crystal	space group	theory	result
Mn3O2F4	P42/mnm	r2SCAN+U	manganese phonon band centre 253 1/cm; oxygen phonon band centre 422 1/cm; fluorine phonon band centre 295 1/cm
spinel magnesium gallate	-	DFT-r2SCAN	magnesium phonon band centre 357 1/cm; gallium phonon band centre 240 1/cm; oxygen phonon band centre 476 1/cm
GaSbO3	R-3	r2SCAN+rVV10	gallium phonon band centre 240 1/cm; antimony phonon band centre 175 1/cm; oxygen phonon band centre 457 1/cm
Ba3FeRu2O9	P6_3/mmc	r2SCAN+U	centroid of the phonon DOS 297 1/cm; first-moment Debye temperature 570 K; largest frequency gap in the phonon band structure 53 1/cm; zero-point energy 55.3 meV atom⁻¹; isochoric specific heat capacity (298 K) 0.378 J g⁻¹ K⁻¹